Calculated properties

Calculations on a (100)-cut slab of TlHF2 (~9 Å thick, indexed on the ordered crystal's axes, outermost F replaced by Cl) with r2SCAN yield a conduction band minimum below the vacuum level of 4.38 eV. Calculations on a neutral cobalt-on-scandium antisite defect in ScCo2NiC [P4/mmm, tetragonal] (30-atom host supercell) with PBEsol yield a mean outward NN displacement Δr around the defect of -0.087 Å and a max. displacement of host atoms of 0.141 Å. With r2SCAN+SOC, we obtain for CaAg2Ga2 [I4/mmm, tetragonal] a density of states within about 0.4 eV of the Fermi energy of 0.465 states/eV per atom. With optB88-vdW, we obtain for the (100) facet of Cd2HgTe3 [Pmn21, orthorhombic] (6.9 Å thick) an ionisation energy of 5.25 eV. Calculations on a neutral missing oxygen atom (site 1 of 2) in Tl2Cr2PbO8 [R-3m, rhombohedral] (26-atom host supercell) with r2SCAN yield a total spin magnetic moment of the cell of 2 μ_B. Calculations on TiPtS3Te [Cm, monoclinic] with rVV10 yield a theoretical Eg of 0.00 eV. Calculations on Fe2GeSi [P4/mmm, tetragonal] with PBEsol yield a density of states within about 0.2 eV of the Fermi energy of 0.319 states/eV per atom, a VRH shear modulus G of 79.47 GPa, a Young's modulus (Voigt–Reuss–Hill average) of 213.7 GPa, a single-crystal elastic constant C11 of 408.8 GPa, a single-crystal elastic constant C12 of 135.1 GPa and a single-crystal elastic constant C13 of 149.7 GPa. With r2SCAN, we obtain for Ba substituting for Cs in CsH [P-6m2] (1 in 18) a cell length a of 4.282 Å, a lattice constant c of 3.924 Å, an average distance from the impurity site to the 6 nearest atoms of 2.767 Å and a per-atom volume change ΔV/V0 of -1.718 %. Calculations on neutral interstitial zirconium in ZrPS [C2/m, monoclinic] (30 atoms per supercell, pure elements as reference) with LDA (remark: doubtful: it includes the strain energy of another functional's geometry) yield a defect formation enthalpy ΔHf of -0.03 eV. Calculations on the (110) surface of La4YSe5 [I4/mmm] (11.9 Å film) with r2SCAN yield a mean nearest-neighbour distance of 2.956 Å, a film thickness measured between the outermost atomic centers of 9.615 Å and a separation of the closest pair of atoms of 2.797 Å. With PET-OMat-S (machine-learned potential), we obtain for a neutral argon interstitial in NaSrCuF6 [P312, trigonal] (27 atoms per supercell, pure elements as reference) a defect formation enthalpy ΔHf of 1.58 eV. Calculations on CdZn3STe3 [Cm] with r2SCAN yield a directionally averaged hole effective mass (harmonic mean) of 0.252 m₀. With PBEsol, we obtain for ZrCu2Sn [P63/mmc, hexagonal] a density of states within about 0.2 eV of the Fermi energy of 0.248 states/eV per atom, a VRH shear modulus G of 53.50 GPa, a Young's modulus (Voigt–Reuss–Hill average) of 141.4 GPa, a single-crystal elastic constant C11 of 209.3 GPa, a single-crystal elastic constant C12 of 131.2 GPa and a single-crystal elastic constant C13 of 82.37 GPa. With PBEsol, we obtain for KLi2Au3P2 [R-3m, rhombohedral] (remark: doubtful: the cell is unstable against strain in DFT) a single-crystal elastic constant C11 of 25.51 GPa, a single-crystal elastic constant C12 of 67.59 GPa, a single-crystal elastic constant C13 of 25.60 GPa, a single-crystal elastic constant C33 of 77.78 GPa and a single-crystal elastic constant C44 of 6.57 GPa. Calculations on a neutral Ir-on-Ga antisite in Zr4IrGa [P4/mcc] (24-atom cell, from the pure elements) with optPBE-vdW yield a defect formation enthalpy ΔHf of -0.73 eV. Calculations on Mg substituting for Al in Al2MnWO8 [Cmmm] (1 in 4) with r2SCAN yield a total spin magnetic moment of the cell of 5.016 μ_B and a largest local magnetic moment (spin contribution) of 2.576 μ_B.